- BN in F-43m, recoiling N atom, bonded to 4 B, 184-atom cell at 0 K, kicked about 3° off [110], 33° from pointing at a bonded neighbour, on a line that passes 0.1 Å from the N atom 2.5 Å ahead, one trajectory after a recoil of 29.7 eV: r²SCAN molecular dynamics final number of boron vacancies (V_B) 0.00, final number of nitrogen vacancies (V_N) 1, residual misplaced atom count (interstitial, shifted or anti-site) 2, number of same-species replacements 0.00, distance between the initial and final positions of the primary knock-on atom (PKA) 2.2 Å